a photovoltaic cell's simulation (drift-diffusion, with HSE06's gap and AMSET on r2SCAN's bands) run on In3AsP2 (Cc, #9) finished: optical-to-electrical conversion efficiency under 520 nm laser irradiation = 22.5 %, FF (laser, λ = 520 nm) = 79 %, Isc per watt of incident laser power at 520 nm = 410 mA/W, Voc under 520 nm laser irradiation = 0.70 V
a photovoltaic cell's simulation (drift-diffusion, with HSE06's gap and AMSET on r2SCAN's bands) run on GaTeCl (Pnnm, #58) finished: optical-to-electrical conversion efficiency under 520 nm laser irradiation = 0.00 %
a photovoltaic cell's simulation (drift-diffusion, with HSE06's gap and AMSET on r2SCAN's bands) run on Tl2GeS3 (P-1, #2) finished: optical-to-electrical conversion efficiency under 520 nm laser irradiation = 15.1 %, FF (laser, λ = 520 nm) = 51 %, Isc per watt of incident laser power at 520 nm = 193 mA/W, Voc under 520 nm laser irradiation = 1.52 V
a photovoltaic cell's simulation (drift-diffusion, with HSE06's gap and AMSET on r2SCAN's bands) run on Si2BP (I2_12_12_1, #24), light: 520, lifetime: 1, gap: HSE06, bands: semilocal finished: optical-to-electrical conversion efficiency under 520 nm laser irradiation = 4.68 %, Voc under 520 nm laser irradiation = 0.23 V, Isc per watt of incident laser power at 520 nm = 365 mA/W, FF (laser, λ = 520 nm) = 57 %
a photovoltaic cell's simulation (drift-diffusion, with HSE06's gap and AMSET on r2SCAN's bands) run on YInTe3 (Cmc21) finished: optical-to-electrical conversion efficiency under 520 nm laser irradiation = 27.0 %, FF (laser, λ = 520 nm) = 81 %, Isc per watt of incident laser power at 520 nm = 407 mA/W, Voc under 520 nm laser irradiation = 0.82 V
a photovoltaic cell's simulation (drift-diffusion, with HSE06's gap and AMSET on r2SCAN's bands) run on AgPt2Se3 (P-3m1, #164) finished: optical-to-electrical conversion efficiency under 520 nm laser irradiation = 2.8 %, FF (laser, λ = 520 nm) = 47 %, Isc per watt of incident laser power at 520 nm = 418 mA/W, Voc under 520 nm laser irradiation = 0.14 V
a photovoltaic cell's simulation (drift-diffusion, with HSE06's gap and AMSET on r2SCAN's bands) run on Sr3Ga2O6 (I4/mmm) finished: optical-to-electrical conversion efficiency under 520 nm laser irradiation = 0.00 %